1. SiO2(101) [P41212] on a hexagonal WC(11-20) substrate: r2SCAN+rVV10 (remark: this method missed its lab check) electronic permittivity of the film along the normal 2.25
2. Fm-3m Pt(110) on P42/mnm MnF2(100): r2SCAN+rVV10 (remark: this method failed a lab check: work of separation) work of separation 0.93 J/m²